First-principles data

Cs4K2Rb2SeS3 (Fmm2); GAM; cell volume per atom 44.6 Å3/atom
KHI2 (I4/mcm, No. 140), under biaxial strain of +1.5% in the (001) plane; vdW-DF3-opt1 (remark: without LO-TO splitting); maximum zone-center phonon frequency (no LO-TO splitting) 820 cm-1